| formula | case | functional | remark | result |
|---|---|---|---|---|
| a-InGaZnO4 (low density, 5.53 g/cc) | metal atom (of those within 4 Å) whose 1s level changes most at an O vacancy (charge +2) | DFT (r2SCAN) | such values missed their lab check; a learned potential made the glass; some sites include a lasting rearrangement of the glass | mean absolute ⁶⁷Zn quadrupolar coupling constant C_Q over 8 sites where that atom is Zn 43.3 MHz; lower end of the range of ⁶⁷Zn C_Q magnitudes across 8 sites occupied by zinc 23.4 MHz; max abs(C_Q) of ⁶⁷Zn over 8 sites where the atom is Zn 53.8 MHz; SD (1σ) of abs(C_Q) for ⁶⁷Zn over 8 Zn sites 10.4 MHz; average absolute value of e²qQ/h (C_Q) for ⁷¹Ga at 10 such sites occupied by gallium 33.7 MHz; magnitude of the weakest ⁷¹Ga NMR quadrupolar coupling C_Q among 10 such Ga sites 9.7 MHz |
| amorphous In-Ga-Zn oxide (In:Ga:Zn = 3:1:1) | metal atom (of those within 4 Å) whose 1s level changes most at an O vacancy (charge +2) | DFT (r2SCAN) | such values missed their lab check; a learned potential made the glass; some sites include a lasting rearrangement of the glass | mean absolute ⁶⁷Zn quadrupolar coupling constant C_Q over 5 sites where that atom is Zn 41.7 MHz; lower end of the range of ⁶⁷Zn C_Q magnitudes across 5 sites occupied by zinc 21.9 MHz; max abs(C_Q) of ⁶⁷Zn over 5 sites where the atom is Zn 51.6 MHz; SD (1σ) of abs(C_Q) for ⁶⁷Zn over 5 Zn sites 11.7 MHz |
| amorphous ternary oxide containing indium and zinc in a mole ratio of 1 to 1 | metal with a share of the trapped electrons at interstitial H (charge -1; with two electrons trapped on metals) | HSE06 on r2SCAN geometries | such values missed their lab check; a learned potential made the glass; some sites may ionize in a larger cell; most sites include a lasting rearrangement of the glass; most sites are probably less stable than at charge +1 | mean absolute ⁶⁷Zn quadrupolar coupling constant C_Q over 6 sites where that atom is Zn 13.7 MHz; lower end of the range of ⁶⁷Zn C_Q magnitudes across 6 sites occupied by zinc 9.9 MHz; max abs(C_Q) of ⁶⁷Zn over 6 sites where the atom is Zn 19.6 MHz; SD (1σ) of abs(C_Q) for ⁶⁷Zn over 6 Zn sites 3.8 MHz |